Q: What does PBE+rVV10L give for Cs4NaLiSb2Cl12 (space group I4/mmm) (remark: doubtful: it includes the strain energy of another functional's geometry)?
A: The Cs$_{2}$LiSbCl$_{6}$–Cs$_{2}$NaSbCl$_{6}$ mixing energy (P4/mmm endmembers as reference) is -1.523 meV atom⁻¹.